{"formula": "cubic Y2O3", "sg": "Ia-3, cubic", "case": "vacancy–silicon defect pair (V_O–Si_Y), charge -3, C1 symmetry, local vibrational mode: the only one, mainly a stretch of O-Si", "xc": "r2SCAN meta-GGA", "remark": "its lab check passed, but had no case like this", "Δω_harm (²⁸Si→³⁰Si at defect Si) [cm^-1]": -4.5, "harmonic isotopic shift on replacing ¹⁶O with ¹⁸O at a site 1.77 Å from the defect's Si [cm^-1]": -27.2}
{"formula": "zinc-blende InP", "case": "silicon–beryllium defect pair (Si_In–Be_In), charge 0, Cs symmetry, local vibrational mode: the 6th highest of 12 found about its light atoms", "xc": "r2SCAN meta-GGA", "remark": "further local modes may be missing; the cell may be too small", "Δω_harm (²⁸Si→³⁰Si at defect Si) [cm^-1]": -0.7}
{"formula": "monoclinic HfO2", "sg": "P21/c", "case": "Si on Hf's site next to interstitial Cu, charge 0, C1 symmetry, local vibrational mode: the highest of 2", "xc": "r2SCAN meta-GGA", "remark": "its lab check passed, but had no case like this", "Δω_harm (²⁸Si→³⁰Si at defect Si) [cm^-1]": -9.1}
{"formula": "wurtzite AlN", "case": "hydrogen–gallium defect pair (H_i–Ga_Al), charge -1, Cs symmetry, local vibrational mode: the 3rd highest of 3", "xc": "r2SCAN meta-GGA", "deuterium isotopic shift Δν in the harmonic approximation (D substituted for the defect H) [cm^-1]": -372.1, "harmonic isotopic frequency ratio ω_H/ω_D (D substituted for the H atom of the defect)": 1.368}
{"formula": "2H-MoS2", "sg": "P63/mmc", "case": "Se on S's site next to interstitial H, 2H polytype, at the measured lattice, charge -1, Cs symmetry, local vibrational mode: the 2nd highest of 3, a bend or wag of H across its bond to S", "xc": "r2SCAN meta-GGA", "deuterium isotopic shift Δν in the harmonic approximation (D substituted for the defect H) [cm^-1]": -217.5, "harmonic isotopic frequency ratio ω_H/ω_D (D substituted for the H atom of the defect)": 1.394, "Δω_harm (³²S → ³⁴S, one S at 1.44 Å from the defect H atom) [cm^-1]": -0.5}
{"formula": "4H-SiC", "case": "oxygen–boron defect pair (O_i–B_Si), 4H polytype, charge -1, Cs symmetry, local vibrational mode: the 5th highest of 5, mainly a stretch of C-B, in a phonon gap", "xc": "r2SCAN meta-GGA", "remark": "its lab check passed, but had no case like this", "Δω_harm (¹¹B→¹⁰B at defect B) [cm^-1]": 13.6, "change in harmonic vibrational frequency when carbon-13 replaces one carbon-12 atom 1.75 Å from the defect's boron [cm^-1]": -6.0}
{"formula": "wurtzite ZnO", "sg": "P63mc, hexagonal", "case": "nitrogen–silver defect pair (N_O–Ag_Zn), charge -1, C3v symmetry, local vibrational mode: the only one, 2-fold degenerate", "xc": "r2SCAN meta-GGA", "remark": "its lab check passed, but had no case like this", "harmonic ¹⁴N → ¹⁵N isotope shift for the defect N atom [cm^-1]": -17.5}
{"formula": "monoclinic ZrO2", "sg": "P21/c", "case": "C on O's site next to Si on Zr's site, charge -2, at a 4-fold site of O, C1 symmetry, local vibrational mode: the 2nd highest of 2", "xc": "r2SCAN meta-GGA", "remark": "its lab check passed, but had no case like this; the structure may be metastable in r2SCAN; may lie within the host's longitudinal optical band", "Δω_harm (²⁸Si→³⁰Si at defect Si) [cm^-1]": -3.6, "harmonic isotope shift ν(¹³C) − ν(¹²C) for substitution of the defect C atom [cm^-1]": -15.5, "harmonic isotopic shift on replacing ¹⁶O with ¹⁸O at a site 1.66 Å from the defect's Si [cm^-1]": -28.3}
{"formula": "zinc-blende GaAs", "sg": "F-43m", "case": "S on As's site next to Si on Ga's site, charge 0, C3v symmetry, local vibrational mode: the 3rd highest of 3", "xc": "r2SCAN meta-GGA", "remark": "may lie within the host's longitudinal optical band", "Δω_harm (²⁸Si→³⁰Si at defect Si) [cm^-1]": -4.4}
{"formula": "hexagonal GaN", "case": "fluorine–beryllium defect pair (F_N–Be_Ga), charge +1, Cs symmetry, local vibrational mode: the 5th highest of 5, in a phonon gap", "xc": "r2SCAN meta-GGA", "remark": "its lab check passed, but had no case like this", "harmonic ¹⁴N → ¹⁵N isotope shift for an N atom 1.71 Å from the defect Be atom [cm^-1]": -5.3}
{"formula": "diamond (C)", "case": "carbon–carbon defect pair (C_i–C_i), charge -1, C1 symmetry, local vibrational mode: the highest of 9 found about its light atoms, mainly a stretch of C-C", "xc": "r2SCAN meta-GGA", "change in harmonic wavenumber when both of the defect's carbon-12 atoms are replaced by carbon-13 [cm^-1]": -31.1, "Δω_harm (¹²C→¹³C, one C at 1.28 Å from defect C) [cm^-1]": -33.4}
{"formula": "cubic In2O3", "case": "oxygen–tungsten defect pair (O_i–W_In), charge +1, C1 symmetry, local vibrational mode: the 5th highest of 5, mostly of atoms other than the defect's O", "xc": "r2SCAN meta-GGA", "remark": "its lab check passed, but had no case like this; may lie within the host's longitudinal optical band", "harmonic ¹⁶O → ¹⁸O isotope shift for the defect O atom [cm^-1]": -3.5}